First-principles data

Crystal & Case & Method & Shortest distance from the molecule's Si to the surface's H [Å] \\
\hline
H-passivated Si(100)-2×1 with each dimer atom bonded to one H & SiH3Cl adsorbed, 1.18 nm² surface unit cell & r2SCAN+rVV10 & 2.71 \\